1. Rb2AuCuTe2, thin film exposing the (100) face, about 8 Å thick (on the ordered crystal's own axes), with Cs for the outermost Rb: HISS (remark: doubtful) optical absorption of the free-standing film at λ = 589 nm 0.005 %
2. CaPS3 (C2/m), 2D sheet, 1 layer: rev-vdW-DF2 optical absorption of the free-standing film at λ = 589 nm 0.000 %, optical absorption of the free-standing film at λ = 193 nm 12.24 %
3. LiCaSb (Pnma), (001) face, 4.1 Å film: HSE12 optical absorption of the free-standing film at λ = 589 nm 0.562 %, optical absorption of the free-standing film at λ = 193 nm 8.186 %
4. NbO2I (Pnma), 2D sheet, 1 layer: r2SCAN+D3(BJ) optical absorption of the free-standing film at λ = 589 nm 1.838 %, optical absorption of the free-standing film at λ = 193 nm 17.89 %
5. rock-salt KBr (Fm-3m), (001) face, 9.8 Å film: PBEsol optical absorption of the free-standing film at λ = 589 nm 0.000 %, optical absorption of the free-standing film at λ = 193 nm 8.355 %
6. ScTaO4 (P2/m), 2D sheet, 3 layers: HISS+SOC optical absorption of the free-standing film at λ = 589 nm 0.000 %, optical absorption of the free-standing film at λ = 193 nm 3.273 %